With GGA-PBEsol, we obtain for TiTaAuC [R3m] a lowest optical phonon frequency at Γ (imaginary shown as negative) of 83.90 1/cm.
Calculations on Rh2PtCuAl4 [R-3m] with PET-OMat-S (machine-learned potential) yield a lowest optical phonon frequency at Γ (imaginary shown as negative) of 75.50 1/cm.
Calculations on LuScIn2N4 [Cmmm] with MACE-MPA-0 (machine-learned potential) yield a lowest optical phonon frequency at Γ (imaginary shown as negative) of 107.2 1/cm.
Calculations on CoAl3 [Cmcm] with SevenNet-0 (machine-learned potential) yield a lowest optical phonon frequency at Γ (imaginary shown as negative) of 100.6 1/cm.